Computed values

According to r2SCAN+SOC, the (010) surface of Au₃In₄Sb₂ (space group Immm, #71) (7.0 Å slab) (remark: doubtful: the cell's symmetry or starting geometry may have kept it from a lower structure) has a DOS near E_F (about ±0.2 eV) of 0.392 states/eV per atom.
At the DFT-PBEsol level, the (100) surface of FeRhNi₂ (space group I4/mmm, #139) (3.6 Å slab) shows a DOS near E_F (about ±0.2 eV) of 1.322 states/eV per atom, a DOS spin polarization near E_F of -45.64 % and a max. atomic spin moment m_s of 3.102 μ_B.
According to DFT-r2SCAN, the (001) surface of V2Mo13 (space group P-1) (12.7 Å film) has a DOS near E_F (about ±0.2 eV) of 0.722 states/eV per atom.
At the DFT-HSE06 level, the (010) surface of Hf₆CN₅ (space group Cmmm, #65) (13.6 Å slab) shows a DOS near E_F (about ±0.2 eV) of 0.224 states/eV per atom.
According to HISS, PdNi (space group P3m1, #156) (remark: doubtful: the run may have ended in a false, metastable or unconverged electronic or spin state) has a DOS near E_F (about ±0.2 eV) of 0.245 states/eV per atom, a DOS spin polarization near E_F of -20.22 % and a max. atomic spin moment m_s of 1.260 μ_B.
At the TM level, the (100) surface of Sc₂PdSi₂ (space group P4/mbm, #127) (9.5 Å slab) shows a DOS near E_F (about ±0.2 eV) of 0.654 states/eV per atom.
According to r2SCAN+rVV10, MnNiSe₂ (space group P3̄m1, #164) has a DOS near E_F (about ±0.2 eV) of 0.493 states/eV per atom, an average electron speed at the Fermi level of 1.889 10⁵ m/s, a DOS spin polarization near E_F of -45.05 % and a max. atomic spin moment m_s of 4.607 μ_B.
At the BEEF-vdW level, Nb₂VSi₂ (space group P4/mbm, #127) shows a DOS near E_F (about ±0.2 eV) of 0.762 states/eV per atom.
At the HISS level, the (112̄0) surface of Ca₂Mg₂Cu (space group R3̄m, #166) (7.8 Å slab) shows a DOS near E_F (about ±0.2 eV) of 0.676 states/eV per atom.
According to r2SCAN+SOC, Ca2LaZn3 (space group P4/mmm) has a DOS near E_F (about ±0.2 eV) of 0.756 states/eV per atom.
According to WC, the (001) surface of MgHf2S4 (space group C2/m) (16.4 Å film) has a DOS near E_F (about ±0.2 eV) of 0.310 states/eV per atom.
At the DFT-r2SCAN level, a (001)-oriented slab of ScPdGa (thickness of about 8 Å, with substitution of the outermost Ga by In) shows a DOS near E_F (about ±0.2 eV) of 0.767 states/eV per atom.
At the DFT-HSE06 level, SnSi₈C (space group R3m, #160) (remark: doubtful) shows a DOS near E_F (about ±0.2 eV) of 0.088 states/eV per atom.
According to BEEF-vdW, the (100) surface of CaRuNiSi₂ (space group I4̄m2, #119) (5.9 Å slab) has a DOS near E_F (about ±0.2 eV) of 0.642 states/eV per atom.
According to DFT-PBEsol, the (110) surface of AuCu₄ (space group I4/m, #87) (16.5 Å slab) has a DOS near E_F (about ±0.2 eV) of 0.305 states/eV per atom.
According to vdW-DF3-opt1, the (110) surface of Ag₂In₃Bi (space group Fmm2, #42) (9.9 Å slab) has a DOS near E_F (about ±0.2 eV) of 0.381 states/eV per atom.
According to DFT-HSE06, YNiZnSi₂ (space group I4̄m2, #119) has a DOS near E_F (about ±0.2 eV) of 0.172 states/eV per atom.
At the OFR2 level, FePd4 (space group I4/m) shows a DOS near E_F (about ±0.2 eV) of 0.994 states/eV per atom, a DOS spin polarization near E_F of -57.24 % and a max. atomic spin moment m_s of 3.302 μ_B.
At the HSE12s level, the (100) surface of Au₃Cu (space group I4/mmm, #139) (9.9 Å slab) shows a DOS near E_F (about ±0.2 eV) of 0.216 states/eV per atom.
According to DFT-HSE06, the (010) surface of Sc5Bi (space group Cmmm) (7.0 Å film) has a DOS near E_F (about ±0.2 eV) of 1.578 states/eV per atom.
According to DFT-PBEsol, the (110) surface of TiIrO4 (space group I41md) (9.3 Å film) has a DOS near E_F (about ±0.2 eV) of 0.556 states/eV per atom.
At the DFT-r2SCAN level, the (11-20) surface of Nb2CN (space group P-6m2) (6.0 Å film) shows a DOS near E_F (about ±0.2 eV) of 0.587 states/eV per atom.
According to r2SCAN+D3(BJ)-ATM, the (100) surface of BaPd2InGe (space group P4/nmm) (6.7 Å film) has a DOS near E_F (about ±0.2 eV) of 0.535 states/eV per atom.
According to DFT-r2SCAN, the (010) surface of ZrPd₂Si₂ (space group Cmc2₁, #36) (11.2 Å slab) has a DOS near E_F (about ±0.2 eV) of 0.464 states/eV per atom.